Task: estimate the r2SCAN+rVV10 result for free-standing rs-AlN(100) (bulk space group Fm-3m, thickness of 12 cation layers) (no adsorbates) (remark: the same calculation in HSE06 missed its lab check; the k-mesh can miss a band edge).
Answer: mean bulk-based ionization potential (IP) of the top and bottom surfaces 4.85 eV

Task: estimate the PBE0-D3(BJ)//ωB97X-D3(BJ) result for gaseous AlClI (name: chloroiodoaluminium).
Answer: AIE 7.57 eV

Q: What does a mean-field microkinetic model on r2SCAN+rVV10//rev-vdW-DF2 (worse than guessing on published processes) give for thermal ALD of RuSi on Ru/Si-terminated CsCl-type RuSi(110) from [RuCl2(CO)3]2, then SiCl4, then H2 (doses: 10 Pa for 2 s then 100 Pa for 10 s then 100 Pa for 10 s, with 5 s purges) (remark: this model missed its lab check; growth from the precursor alone may be false; the model has no sink for the precursor's carbon, so any that stays limits growth; self-limited growth, off the film's composition)?
A: The net Ru GPC at 200 °C is 5.0 atoms/nm², the net Si GPC at 200 °C is 0.00 atoms/nm², the net Ru GPC at 300 °C is 5.0 atoms/nm² and the net Si GPC at 300 °C is 0.00 atoms/nm².

Q: What does HSE06 on r2SCAN geometries give for an O atom (bonded to 4 In at 2.16 to 2.32 Å) (the higher in coupling of 2 such) in amorphous InZnO_x (In/Zn = 5/1) (pristine, quenched model 2) (remark: such values missed their lab check; a learned potential made the glass)?
A: The ¹⁷O quadrupolar coupling constant C_Q is -1.66 MHz.

Task: estimate the DD-PBE0 on HSE06 geometries result for the Mn(Hf) defect in baddeleyite-type hafnia (charge -2, spin 5/2, about C1 symmetry, nucleus: O with 2 Hf at 1.98 to 1.99 Å and 1 Mn at 2.24 Å, 2.24 Å from the atom with the most spin).
Answer: isotropic ¹⁷O hyperfine constant A_iso -6.78 MHz, ¹⁷O anisotropic HFCC A_aniso (A∥ = A_iso + 2A_aniso) -1.38 MHz and local spin population from Voronoi analysis 0.044 electrons

Q: What does r2SCAN with HSE06 band edges give for the B(O) defect in Dy2O3 (dysprosia) (Ia-3, no. 206) (at chemical potentials of 0 eV (B) and 0 eV (O) with respect to the elemental reference phases) (remark: the guest's 4f shell is frozen; not checked against measurements)?
A: The defect formation energy ΔHD,q (q = +3, EF = EV) is -2.45 eV, the defect formation energy ΔHD,q (q = +2, EF = EV) is 1.05 eV, the defect formation energy ΔHD,q (q = +1, EF = EV) is 5.22 eV, the defect formation energy ΔHD,q (q = 0, EF = EV) is 9.27 eV, the defect formation energy ΔHD,q (q = -1, EF = EV) is 13.68 eV and the defect formation energy ΔHD,q (q = -2, EF = EV) is 18.91 eV.

Task: estimate the RPBE result for CoSi2 (Fm-3m) (fluorite-type structure, in biaxial tension in (100), equal strains in the plane, free along its normal) (remark: not checked against measurements; in r2SCAN an instability sets in before the peak).
Answer: ideal biaxial tensile strength σid (first peak in true stress) 27.7 GPa and engineering strain at the ideal biaxial strength 24 %

Task: estimate the DFT (r2SCAN) result for off-center Co on Sc's site in Al3Sc (Pm-3m) (remark: not checked against measurements; it's magnetic in only some functionals).
Answer: formation energy above that of the most favorable Co site, at the Al-rich extreme where the formation energy of a native defect falls to zero 0.00 eV, formation energy above that of the most favorable Co site, at the Sc-rich extreme where the formation energy of a native defect falls to zero 3.08 eV and relative formation energy of Co (most stable site = 0) at chemical potentials midway between the two limits 1.35 eV